Calculated properties

Formula & Symmetry & Method & Result \\
\hline
NaErS₂ & R3̄m & DFT-r2SCAN & Na rms displacement ⟨u²⟩^(1/2) per Cartesian component at 0 K 7.0 pm; Na rms displacement ⟨u²⟩^(1/2) per Cartesian component at 300 K 12.8 pm; S rms displacement ⟨u²⟩^(1/2) per Cartesian component at 0 K 5.1 pm; S rms displacement ⟨u²⟩^(1/2) per Cartesian component at 300 K 8.9 pm; Er rms displacement ⟨u²⟩^(1/2) per Cartesian component at 0 K 3.4 pm; Er rms displacement ⟨u²⟩^(1/2) per Cartesian component at 300 K 8.6 pm \\
alpha-TeO2 & P41212 & DFT-r2SCAN & O rms displacement ⟨u²⟩^(1/2) per Cartesian component at 0 K 6.3 pm; O rms displacement ⟨u²⟩^(1/2) per Cartesian component at 300 K 11.3 pm; Te rms displacement ⟨u²⟩^(1/2) per Cartesian component at 0 K 3.4 pm; Te rms displacement ⟨u²⟩^(1/2) per Cartesian component at 300 K 8.5 pm \\
B3 beryllium telluride & - & DFT-r2SCAN & Be rms displacement ⟨u²⟩^(1/2) per Cartesian component at 0 K 6.9 pm; Be rms displacement ⟨u²⟩^(1/2) per Cartesian component at 300 K 10.1 pm; Te rms displacement ⟨u²⟩^(1/2) per Cartesian component at 0 K 3.6 pm; Te rms displacement ⟨u²⟩^(1/2) per Cartesian component at 300 K 8.4 pm \\
Rb₆Au₂I₃Br & C2/m & DFT-r2SCAN & Au rms displacement ⟨u²⟩^(1/2) per Cartesian component at 0 K 5.1 pm; Au rms displacement ⟨u²⟩^(1/2) per Cartesian component at 300 K 20.1 pm \\
Cu₂AlBSe₄ & I4̄ & DFT-r2SCAN & Se rms displacement ⟨u²⟩^(1/2) per Cartesian component at 0 K 4.0 pm; Se rms displacement ⟨u²⟩^(1/2) per Cartesian component at 300 K 8.3 pm \\
Mg₆TiO₈ & Fm3̄m & DFT-r2SCAN & O rms displacement ⟨u²⟩^(1/2) per Cartesian component at 0 K 5.1 pm; O rms displacement ⟨u²⟩^(1/2) per Cartesian component at 300 K 6.4 pm; Mg rms displacement ⟨u²⟩^(1/2) per Cartesian component at 0 K 4.9 pm; Mg rms displacement ⟨u²⟩^(1/2) per Cartesian component at 300 K 6.8 pm; Ti rms displacement ⟨u²⟩^(1/2) per Cartesian component at 0 K 3.7 pm; Ti rms displacement ⟨u²⟩^(1/2) per Cartesian component at 300 K 5.6 pm \\
Li2TaNbO6 & R3 & DFT-r2SCAN & Li rms displacement ⟨u²⟩^(1/2) per Cartesian component at 0 K 8.8 pm; Li rms displacement ⟨u²⟩^(1/2) per Cartesian component at 300 K 11.7 pm; O rms displacement ⟨u²⟩^(1/2) per Cartesian component at 0 K 5.5 pm; O rms displacement ⟨u²⟩^(1/2) per Cartesian component at 300 K 7.7 pm; Nb rms displacement ⟨u²⟩^(1/2) per Cartesian component at 0 K 3.2 pm; Nb rms displacement ⟨u²⟩^(1/2) per Cartesian component at 300 K 5.8 pm \\
orthorhombic GeS & Pnma & DFT-r2SCAN & S rms displacement ⟨u²⟩^(1/2) per Cartesian component at 0 K 5.5 pm; S rms displacement ⟨u²⟩^(1/2) per Cartesian component at 300 K 11.2 pm; Ge rms displacement ⟨u²⟩^(1/2) per Cartesian component at 0 K 4.8 pm; Ge rms displacement ⟨u²⟩^(1/2) per Cartesian component at 300 K 11.7 pm \\
sodalite-type C4A3 & - & DFT-r2SCAN & O rms displacement ⟨u²⟩^(1/2) per Cartesian component at 0 K 6.0 pm; O rms displacement ⟨u²⟩^(1/2) per Cartesian component at 300 K 9.9 pm; Al rms displacement ⟨u²⟩^(1/2) per Cartesian component at 0 K 4.5 pm; Al rms displacement ⟨u²⟩^(1/2) per Cartesian component at 300 K 7.7 pm; Ca rms displacement ⟨u²⟩^(1/2) per Cartesian component at 0 K 4.9 pm; Ca rms displacement ⟨u²⟩^(1/2) per Cartesian component at 300 K 9.0 pm \\
BaSrMgTeO6 & F-43m & DFT-r2SCAN & O rms displacement ⟨u²⟩^(1/2) per Cartesian component at 0 K 6.0 pm; O rms displacement ⟨u²⟩^(1/2) per Cartesian component at 300 K 9.5 pm; Mg rms displacement ⟨u²⟩^(1/2) per Cartesian component at 0 K 4.9 pm; Mg rms displacement ⟨u²⟩^(1/2) per Cartesian component at 300 K 7.1 pm; Sr rms displacement ⟨u²⟩^(1/2) per Cartesian component at 0 K 4.4 pm; Sr rms displacement ⟨u²⟩^(1/2) per Cartesian component at 300 K 9.4 pm \\
ZnSnAsP & I2₁2₁2₁ & DFT-r2SCAN & Sn rms displacement ⟨u²⟩^(1/2) per Cartesian component at 0 K 3.8 pm; Sn rms displacement ⟨u²⟩^(1/2) per Cartesian component at 300 K 9.1 pm \\
Mg2Si & Fm-3m & DFT-r2SCAN & Mg rms displacement ⟨u²⟩^(1/2) per Cartesian component at 0 K 6.0 pm; Mg rms displacement ⟨u²⟩^(1/2) per Cartesian component at 300 K 9.9 pm; Si rms displacement ⟨u²⟩^(1/2) per Cartesian component at 0 K 5.2 pm; Si rms displacement ⟨u²⟩^(1/2) per Cartesian component at 300 K 8.3 pm \\
tetragonal strontium titanium oxide & I4/mcm & DFT-r2SCAN & O rms displacement ⟨u²⟩^(1/2) per Cartesian component at 0 K 5.9 pm; O rms displacement ⟨u²⟩^(1/2) per Cartesian component at 300 K 8.7 pm; Ti rms displacement ⟨u²⟩^(1/2) per Cartesian component at 0 K 3.9 pm; Ti rms displacement ⟨u²⟩^(1/2) per Cartesian component at 300 K 6.7 pm; Sr rms displacement ⟨u²⟩^(1/2) per Cartesian component at 0 K 4.1 pm; Sr rms displacement ⟨u²⟩^(1/2) per Cartesian component at 300 K 8.2 pm \\
AZTS (Ag₂ZnSnS₄) & I4̄ & DFT-r2SCAN & Sn rms displacement ⟨u²⟩^(1/2) per Cartesian component at 0 K 4.0 pm; Sn rms displacement ⟨u²⟩^(1/2) per Cartesian component at 300 K 10.6 pm \\
ordered In₀.₈₇₅Al₀.₁₂₅P & F4̄3m & DFT-r2SCAN & Al rms displacement ⟨u²⟩^(1/2) per Cartesian component at 0 K 5.3 pm; Al rms displacement ⟨u²⟩^(1/2) per Cartesian component at 300 K 9.1 pm; P rms displacement ⟨u²⟩^(1/2) per Cartesian component at 0 K 4.9 pm; P rms displacement ⟨u²⟩^(1/2) per Cartesian component at 300 K 9.1 pm; In rms displacement ⟨u²⟩^(1/2) per Cartesian component at 0 K 4.0 pm; In rms displacement ⟨u²⟩^(1/2) per Cartesian component at 300 K 9.8 pm \\
Ba₂ZrTiO₆ & Fm3̄m & DFT-r2SCAN & O rms displacement ⟨u²⟩^(1/2) per Cartesian component at 0 K 5.9 pm; O rms displacement ⟨u²⟩^(1/2) per Cartesian component at 300 K 8.2 pm; Ti rms displacement ⟨u²⟩^(1/2) per Cartesian component at 0 K 3.8 pm; Ti rms displacement ⟨u²⟩^(1/2) per Cartesian component at 300 K 6.0 pm; Zr rms displacement ⟨u²⟩^(1/2) per Cartesian component at 0 K 3.2 pm; Zr rms displacement ⟨u²⟩^(1/2) per Cartesian component at 300 K 5.5 pm \\
double perovskite La₂ZnPtO₆ & - & DFT-r2SCAN & O rms displacement ⟨u²⟩^(1/2) per Cartesian component at 0 K 5.8 pm; O rms displacement ⟨u²⟩^(1/2) per Cartesian component at 300 K 8.6 pm; Zn rms displacement ⟨u²⟩^(1/2) per Cartesian component at 0 K 4.0 pm; Zn rms displacement ⟨u²⟩^(1/2) per Cartesian component at 300 K 7.4 pm; La rms displacement ⟨u²⟩^(1/2) per Cartesian component at 0 K 3.4 pm; La rms displacement ⟨u²⟩^(1/2) per Cartesian component at 300 K 7.5 pm \\
Ag2InAlTe4 & I-4 & DFT-r2SCAN & Te rms displacement ⟨u²⟩^(1/2) per Cartesian component at 0 K 4.2 pm; Te rms displacement ⟨u²⟩^(1/2) per Cartesian component at 300 K 13.0 pm \\
ordered Hg₀.₂₅Cd₀.₇₅S & P4̄3m & DFT-r2SCAN & S rms displacement ⟨u²⟩^(1/2) per Cartesian component at 0 K 5.3 pm; S rms displacement ⟨u²⟩^(1/2) per Cartesian component at 300 K 12.1 pm; Cd rms displacement ⟨u²⟩^(1/2) per Cartesian component at 0 K 4.7 pm; Cd rms displacement ⟨u²⟩^(1/2) per Cartesian component at 300 K 13.6 pm; Hg rms displacement ⟨u²⟩^(1/2) per Cartesian component at 0 K 4.7 pm; Hg rms displacement ⟨u²⟩^(1/2) per Cartesian component at 300 K 16.6 pm \\
In₂Se₅ & Cc & DFT-r2SCAN & Se rms displacement ⟨u²⟩^(1/2) per Cartesian component at 0 K 4.9 pm; Se rms displacement ⟨u²⟩^(1/2) per Cartesian component at 300 K 14.1 pm; In rms displacement ⟨u²⟩^(1/2) per Cartesian component at 0 K 4.6 pm; In rms displacement ⟨u²⟩^(1/2) per Cartesian component at 300 K 14.9 pm \\
Sn₂OF₅ & C2/m & DFT-r2SCAN & O rms displacement ⟨u²⟩^(1/2) per Cartesian component at 0 K 5.6 pm; O rms displacement ⟨u²⟩^(1/2) per Cartesian component at 300 K 9.9 pm; F rms displacement ⟨u²⟩^(1/2) per Cartesian component at 0 K 7.0 pm; F rms displacement ⟨u²⟩^(1/2) per Cartesian component at 300 K 13.9 pm; Sn rms displacement ⟨u²⟩^(1/2) per Cartesian component at 0 K 3.6 pm; Sn rms displacement ⟨u²⟩^(1/2) per Cartesian component at 300 K 9.3 pm \\
hexagonal gallium mononitride & - & DFT-r2SCAN & N rms displacement ⟨u²⟩^(1/2) per Cartesian component at 0 K 4.8 pm; N rms displacement ⟨u²⟩^(1/2) per Cartesian component at 300 K 6.2 pm; Ga rms displacement ⟨u²⟩^(1/2) per Cartesian component at 0 K 3.5 pm; Ga rms displacement ⟨u²⟩^(1/2) per Cartesian component at 300 K 5.8 pm \\
W3MoSe8 & P-6m2 & DFT-r2SCAN & Se rms displacement ⟨u²⟩^(1/2) per Cartesian component at 0 K 3.6 pm; Se rms displacement ⟨u²⟩^(1/2) per Cartesian component at 300 K 7.4 pm; Mo rms displacement ⟨u²⟩^(1/2) per Cartesian component at 0 K 3.2 pm; Mo rms displacement ⟨u²⟩^(1/2) per Cartesian component at 300 K 6.7 pm; W rms displacement ⟨u²⟩^(1/2) per Cartesian component at 0 K 2.7 pm; W rms displacement ⟨u²⟩^(1/2) per Cartesian component at 300 K 6.6 pm \\
SrS3 & P-421m & DFT-r2SCAN & S rms displacement ⟨u²⟩^(1/2) per Cartesian component at 0 K 5.6 pm; S rms displacement ⟨u²⟩^(1/2) per Cartesian component at 300 K 10.8 pm; Sr rms displacement ⟨u²⟩^(1/2) per Cartesian component at 0 K 4.9 pm; Sr rms displacement ⟨u²⟩^(1/2) per Cartesian component at 300 K 12.0 pm \\
ordered In₀.₈₇₅Ga₀.₁₂₅P & F4̄3m & DFT-r2SCAN & P rms displacement ⟨u²⟩^(1/2) per Cartesian component at 0 K 4.9 pm; P rms displacement ⟨u²⟩^(1/2) per Cartesian component at 300 K 9.1 pm; Ga rms displacement ⟨u²⟩^(1/2) per Cartesian component at 0 K 4.4 pm; Ga rms displacement ⟨u²⟩^(1/2) per Cartesian component at 300 K 9.3 pm; In rms displacement ⟨u²⟩^(1/2) per Cartesian component at 0 K 4.0 pm; In rms displacement ⟨u²⟩^(1/2) per Cartesian component at 300 K 9.8 pm \\
alpha-aluminium oxide & R3̄c & DFT-r2SCAN & O rms displacement ⟨u²⟩^(1/2) per Cartesian component at 0 K 4.7 pm; O rms displacement ⟨u²⟩^(1/2) per Cartesian component at 300 K 5.6 pm; Al rms displacement ⟨u²⟩^(1/2) per Cartesian component at 0 K 4.1 pm; Al rms displacement ⟨u²⟩^(1/2) per Cartesian component at 300 K 5.3 pm \\
YAl₃N₄ & Cm & DFT-r2SCAN & N rms displacement ⟨u²⟩^(1/2) per Cartesian component at 0 K 5.1 pm; N rms displacement ⟨u²⟩^(1/2) per Cartesian component at 300 K 7.2 pm; Al rms displacement ⟨u²⟩^(1/2) per Cartesian component at 0 K 4.4 pm; Al rms displacement ⟨u²⟩^(1/2) per Cartesian component at 300 K 6.7 pm; Y rms displacement ⟨u²⟩^(1/2) per Cartesian component at 0 K 3.5 pm; Y rms displacement ⟨u²⟩^(1/2) per Cartesian component at 300 K 7.0 pm \\
calcium difluoride (CaF₂) & Fm3̄m & DFT-r2SCAN & F rms displacement ⟨u²⟩^(1/2) per Cartesian component at 0 K 6.0 pm; F rms displacement ⟨u²⟩^(1/2) per Cartesian component at 300 K 9.0 pm; Ca rms displacement ⟨u²⟩^(1/2) per Cartesian component at 0 K 4.6 pm; Ca rms displacement ⟨u²⟩^(1/2) per Cartesian component at 300 K 7.8 pm \\
MgSiAsP & Cc & DFT-r2SCAN & As rms displacement ⟨u²⟩^(1/2) per Cartesian component at 0 K 4.3 pm; As rms displacement ⟨u²⟩^(1/2) per Cartesian component at 300 K 9.2 pm \\
tin(II) oxide (SnO) & Pmn2₁ & DFT-r2SCAN & O rms displacement ⟨u²⟩^(1/2) per Cartesian component at 0 K 6.2 pm; O rms displacement ⟨u²⟩^(1/2) per Cartesian component at 300 K 12.7 pm; Sn rms displacement ⟨u²⟩^(1/2) per Cartesian component at 0 K 4.1 pm; Sn rms displacement ⟨u²⟩^(1/2) per Cartesian component at 300 K 11.9 pm \\
BaCuScTe3 & Cmcm & DFT-r2SCAN & Ba rms displacement ⟨u²⟩^(1/2) per Cartesian component at 0 K 4.2 pm; Ba rms displacement ⟨u²⟩^(1/2) per Cartesian component at 300 K 11.6 pm \\
Ba3SbP & P21/c & DFT-r2SCAN & P rms displacement ⟨u²⟩^(1/2) per Cartesian component at 0 K 6.0 pm; P rms displacement ⟨u²⟩^(1/2) per Cartesian component at 300 K 12.5 pm; Sb rms displacement ⟨u²⟩^(1/2) per Cartesian component at 0 K 4.3 pm; Sb rms displacement ⟨u²⟩^(1/2) per Cartesian component at 300 K 12.0 pm; Ba rms displacement ⟨u²⟩^(1/2) per Cartesian component at 0 K 4.4 pm; Ba rms displacement ⟨u²⟩^(1/2) per Cartesian component at 300 K 12.7 pm \\